First-principles data

- monoclinic HfO2 (P2_1/c, No. 14), substitutional Zr impurity at the Hf site neighboring an interstitial H atom (Zr_{Hf}–H_{i}), charge +1, atom: Hf with 7 O at 2.07 to 2.18 Å and 1 H at 2.35 Å, 2.4 Å from the defect: r2SCAN ΔSCF (remark: such values missed their lab check, which had only other elements; the frozen core may make Hf's shifts 10 to 20% too large) core-level Hf 4f binding-energy shift (relative to the perfect crystal) 0.36 eV, initial-state part of the Hf 4f shift (relative to the perfect crystal) 0.36 eV, final-state (screening) part of the Hf 4f shift (relative to the perfect crystal) 0.00 eV